In₂Sr₂Si₂PN₅ (space group P1)
functional: DFT (PBEsol)
volume per atom: 16 Å³/atom